DFT results

compound & symmetry & method & correction by diffusion Monte Carlo to the cohesive energy [eV per atom] \\
\hline
sodium rhodanide (NaSCN) & Pnma & diffusion Monte Carlo on cohesion (with LDA's fixed nodes, against r²SCAN) & -0.01 \\